DFT (PBE) predicts that Sn2Si3C2Ge3 (Cm) has a frequency of the lowest Γ-point optical mode (negative values denote imaginary frequencies) of 47.26 cm-1.